Computed values

Mn1 S2 Te1 (R-3m), +2% equibiaxial strain in (0001) by r²SCAN (remark: doubtful) → M_orb for the most magnetic atomic species 0.002 μB, total energy per atom referenced to zero strain 5.762 meV per atom, ⟨σ_∥⟩ (tension positive) 1.989 GPa